First-principles data

1. monoclinic As2Se3 (No. 12): r2SCAN+rVV10 and r2SCAN dominant Raman mode frequency 159 cm-1, percentage contribution of the strongest mode to the total integrated Raman intensity 43, scattering efficiency of the strongest Raman-active phonon 260000 ×10⁻⁹ per cm per sr, Raman scattering efficiency integrated over the whole spectrum 600000 ×10⁻⁹ per cm per sr, directionally averaged high-frequency permittivity 17.48 [measured: As2Se3 (phase not stated): electronic permittivity = 8.8 (along c, 300 K)]
2. tetragonal strontium copper oxide Sr5Cu2O8 (No. 139): r2SCAN dominant Raman mode frequency 576 cm-1, percentage contribution of the strongest mode to the total integrated Raman intensity 65, scattering efficiency of the strongest Raman-active phonon 1700 ×10⁻⁹ per cm per sr, Raman scattering efficiency integrated over the whole spectrum 2600 ×10⁻⁹ per cm per sr, directionally averaged high-frequency permittivity 4.58
3. tetragonal Sr2ZnGe2OS6 (No. 113): r2SCAN dominant Raman mode frequency 391 cm-1, percentage contribution of the strongest mode to the total integrated Raman intensity 43, scattering efficiency of the strongest Raman-active phonon 740 ×10⁻⁹ per cm per sr, Raman scattering efficiency integrated over the whole spectrum 1700 ×10⁻⁹ per cm per sr, directionally averaged high-frequency permittivity 4.49
4. AgCu2PS4 (I-42m): r2SCAN dominant Raman mode frequency 381 cm-1, percentage contribution of the strongest mode to the total integrated Raman intensity 46, scattering efficiency of the strongest Raman-active phonon 11000 ×10⁻⁹ per cm per sr, Raman scattering efficiency integrated over the whole spectrum 24000 ×10⁻⁹ per cm per sr, directionally averaged high-frequency permittivity 8.01
5. Ag2HgSiSe2S2 (C2): r2SCAN dominant Raman mode frequency 163 cm-1, percentage contribution of the strongest mode to the total integrated Raman intensity 21, scattering efficiency of the strongest Raman-active phonon 2400 ×10⁻⁹ per cm per sr, Raman scattering efficiency integrated over the whole spectrum 12000 ×10⁻⁹ per cm per sr, directionally averaged high-frequency permittivity 7.66
6. monoclinic magnesium zinc selenide MgZnSe2 (No. 8): r2SCAN+rVV10 and r2SCAN dominant Raman mode frequency 70 cm-1, percentage contribution of the strongest mode to the total integrated Raman intensity 25, scattering efficiency of the strongest Raman-active phonon 23 ×10⁻⁹ per cm per sr, Raman scattering efficiency integrated over the whole spectrum 92 ×10⁻⁹ per cm per sr, directionally averaged high-frequency permittivity 5.19
7. Ca2(CO3)F2 (Pbcn): r2SCAN dominant Raman mode frequency 1099 cm-1, percentage contribution of the strongest mode to the total integrated Raman intensity 20, scattering efficiency of the strongest Raman-active phonon 23 ×10⁻⁹ per cm per sr, Raman scattering efficiency integrated over the whole spectrum 120 ×10⁻⁹ per cm per sr, directionally averaged high-frequency permittivity 2.59
8. tetragonal copper gallium iodide CuGaI4 (No. 82): r2SCAN+rVV10 and r2SCAN dominant Raman mode frequency 142 cm-1, percentage contribution of the strongest mode to the total integrated Raman intensity 51, scattering efficiency of the strongest Raman-active phonon 3200 ×10⁻⁹ per cm per sr, Raman scattering efficiency integrated over the whole spectrum 6400 ×10⁻⁹ per cm per sr, directionally averaged high-frequency permittivity 4.87
9. Bi2WO6 (Pca21): r2SCAN dominant Raman mode frequency 801 cm-1, percentage contribution of the strongest mode to the total integrated Raman intensity 13, scattering efficiency of the strongest Raman-active phonon 510 ×10⁻⁹ per cm per sr, Raman scattering efficiency integrated over the whole spectrum 3900 ×10⁻⁹ per cm per sr, directionally averaged high-frequency permittivity 5.68
10. orthorhombic MgHg2Se2S (No. 36): r2SCAN+rVV10 and r2SCAN dominant Raman mode frequency 82 cm-1, percentage contribution of the strongest mode to the total integrated Raman intensity 47, scattering efficiency of the strongest Raman-active phonon 1800 ×10⁻⁹ per cm per sr, Raman scattering efficiency integrated over the whole spectrum 3800 ×10⁻⁹ per cm per sr, directionally averaged high-frequency permittivity 7.25
11. triclinic Ge8Se7S (No. 2): r2SCAN+rVV10 and r2SCAN dominant Raman mode frequency 180 cm-1, percentage contribution of the strongest mode to the total integrated Raman intensity 14, scattering efficiency of the strongest Raman-active phonon 10000 ×10⁻⁹ per cm per sr, Raman scattering efficiency integrated over the whole spectrum 73000 ×10⁻⁹ per cm per sr, directionally averaged high-frequency permittivity 12.39
12. LiBaB9O15 (R3c): r2SCAN dominant Raman mode frequency 212 cm-1, percentage contribution of the strongest mode to the total integrated Raman intensity 14, scattering efficiency of the strongest Raman-active phonon 8.8 ×10⁻⁹ per cm per sr, Raman scattering efficiency integrated over the whole spectrum 62 ×10⁻⁹ per cm per sr, directionally averaged high-frequency permittivity 2.40